Task: estimate the r2SCAN meta-GGA result for ZrV2Ru3 (P4/mmm).
Answer: worst-axis ρ_0λ 16.4 ×10⁻¹⁶ Ω m²

Q: What does r²SCAN+U give for Ba2Nb3WO12 (R-3m)?
A: The max. atomic-sphere spin moment m_s is 0.45 μ_B.